The band of the Si-O stretch of OH bonded to Si (mixed with the Si-O stretch of O bonded to Ru and Si; the higher in wavenumber of 2 such; one mode per cell) at the reacting site before the step O-H* + O-Ru(EtCp)* → (O)2Ru* + EtCpH (earlier: Ru(EtCp)(dmpd) binds at O-H and loses dmpd as Hdmpd; dmpd = 2,4-dimethylpentadienyl) on amorphous SiO₂ with 4.1 OH/nm² (lateral cell size 1.5 nm²) was studied in PBEsol (remark: one small patch, and a learned potential made the glass), where its average length of the stretching bonds equals 1.590 Å.